DFT results

[r²SCAN] Ce3Cr2N6 [I4/mmm]: incompressibility = 187 GPa
[r²SCAN] Hf2GeC [P63/mmc]: incompressibility = 166 GPa
[r²SCAN] Sc4RuCu3 [Im-3m]: incompressibility = 110 GPa
[GGA-PBEsol] Ba6Ca7 [C2/m]: incompressibility = 12 GPa
[r²SCAN] SrAu3In3 [Pmmn]: incompressibility = 72 GPa
[r²SCAN] ScNi2In2 [P-3m1]: incompressibility = 108 GPa
[r²SCAN] VNi15Al4 [P4/mmm]: incompressibility = 210 GPa
[r²SCAN] barium cobalt arsenate [R-3]: incompressibility = 67 GPa
[r²SCAN] Zr7NbC8 [Fm-3m]: incompressibility = 241 GPa
[r²SCAN] Ca2MnPd7P3 [I-4m2]: incompressibility = 128 GPa
[r²SCAN] ErNi4B [P6/mmm]: incompressibility = 180 GPa
[r²SCAN] Sr3Cu2O5 [Immm]: incompressibility = 113 GPa
[r²SCAN] Ca3GaGe3 [Imm2]: incompressibility = 53 GPa
[r²SCAN] Mg13In3 [Amm2]: incompressibility = 42 GPa
[r²SCAN] Hf5Ge3B [P63/mcm]: incompressibility = 148 GPa
[r²SCAN] Sc2NS [P63/mmc]: incompressibility = 149 GPa